Calculated properties

Na2PbHgCl6 (sodium lead mercury chloride) in R3 was studied in vdW-DF2, where its hole mass (harmonic mean over directions) equals 2.769 m_e and its highest zone-centre vibration of the computed cell equals 216.7 cm⁻¹.
Al6P5Sb in P3m1 was studied in optB88-vdW, where its hole mass (harmonic mean over directions) equals 0.291 m_e.
Within r2SCAN, CdInGaSe2Te2 in C2 is found to have a hole mass (harmonic mean over directions) of 0.296 m_e, a highest zone-centre vibration of the computed cell of 236.7 cm⁻¹ and an energy of mixing from CdGa2Se2Te2 and CdIn2Se2Te2 in the C2 structure of -0.835 meV/atom.
Ca2GeO4 in Ama2 was studied in r2SCAN, where its hole mass (harmonic mean over directions) equals 1.208 m_e.